DFT results

1. a-InGaZnO4 (cooling rate 3 K/ps), O atom (neighbours Zn at 1.98 Å (which has 4 O), In at 2.13 Å (6 O), Ga at 2.18 Å (5 O), In at 2.20 Å (6 O)), quenched structure 1, no defects, broadening of 1 eV, energy axis shifted so the ZnO peak matches experiment: LAK with a full core hole on r²SCAN geometries (remark: not checked against measurements; a learned potential made the glass) O K-edge σ_abs at peak 1 of 2 1.10 Mb, O K-edge absorption cross section at the 2nd of 2 peaks 0.83 Mb
2. amorphous In-Ga-Zn oxide (In:Ga:Zn = 10:1:1), O atom (neighbours Ga at 1.90 Å (which has 4 O), In at 2.09 Å (5 O), In at 2.29 Å (6 O), In at 2.29 Å (4 O); 2.69 Å from the defect) at an O vacancy (charge 0; the missing O was bonded to 3 In; nearest metals In at 2.0 Å, In at 2.1 Å, In at 2.3 Å, In at 2.9 Å and Zn at 3.2 Å), 1 eV broadening, energy scale calibrated to ZnO's measured peak: LAK with a full core hole on r²SCAN geometries (remark: not checked against measurements; a learned potential made the glass; it may ionize in a larger cell) O K-edge σ_abs at peak 1 of 3 0.65 Mb, O K-edge absorption cross section at the 2nd of 3 peaks 0.84 Mb, O K-edge XANES intensity at the top of peak 3 of 3 (as a cross section) 0.78 Mb